Computed values

formula & symmetry & system & method & result \\
\hline
monoclinic BaN$_{2}$ & C2/c & - & HSE06 & density of states N(E) averaged over approximately E$_{F}$ ± 0.2 eV 0.403 states/eV per atom \\
tetragonal Nb$_{2}$CuSb$_{3}$ & P$\bar{4}$m2 & - & LDA & density of states N(E) averaged over approximately E$_{F}$ ± 0.2 eV 0.569 states/eV per atom; Hill-averaged shear modulus G$_{H}$ 85.80 GPa; VRH-averaged elastic modulus E 214.7 GPa; C11 220.5 GPa; C12 113.0 GPa; C13 92.20 GPa \\
Zr2PdNi3In2 & P-4m2 & - & MACE-MPA-0 (machine-learned potential) & volume per atom 16.6 Å3/atom \\
Al4AsSb3 & Amm2 & - & PBEsol & bulk modulus 57 GPa \\
monoclinic ordered Zr$_{0.5}$Ti$_{0.5}$Te$_{2}$ & P2/m & - & r²SCAN+rVV10 & volume per atom 29.0 Å3/atom \\
tetragonal Sr$_{4}$Sb$_{2}$O & I4mm & +1.2% (001) biaxial strain & PBEsol & frequency of the lowest Γ-point optical mode (negative values denote imaginary frequencies) 26.14 1/cm \\
rhombohedral ordered MgSe$_{0.5}$Te$_{0.5}$ & R$\bar{3}$m & ε_[1$\bar{1}$00] = -0.5%, uniaxial & SOGGA11 & volume per atom 23.0 Å3/atom \\
tetragonal TlZnCsF$_{4}$ & I4mm & - & G0W0+BSE & binding energy E$_{bind}$ of the lowest momentum-direct exciton 0.921 eV; energy of the lowest optically active exciton 5.979 eV; n at 589 nm including e–h interaction 1.751 \\